Simulation summary

HSE06 run on NbVPd2 [P4/mmm] finished: computed band-gap energy = 0.00 eV
LDA run on In2SSe2 [Imm2] finished: computed band-gap energy = 0.57 eV